1. reaction Ta((CH3)3CN)(NH3)* → Ta((CH3)3CNH)(NH2)* on N-terminated ε-TaN(10-11): rev-vdW-DF2 (remark: a much lower path may exist) N-H distance in the transition state (breaking bond) 1.26 Å, N-H distance in the transition state (forming bond) 1.48 Å, magnitude of the transition state's imaginary frequency (rigid slab) 1173 cm-1, net Bader charge on the adsorbate in the transition state 0.70 e, zero-point correction to the forward barrier -0.08 eV
2. dissociation of adsorbed Mo(NH)F5 into adsorbed MoNF5 and H on Mo/N-terminated β-Mo2N(001): rev-vdW-DF2 N-H distance in the transition state (breaking bond) 1.36 Å, magnitude of the transition state's imaginary frequency (rigid slab) 1109 cm-1, net Bader charge on the adsorbate in the transition state -1.60 e, zero-point correction to the forward barrier -0.14 eV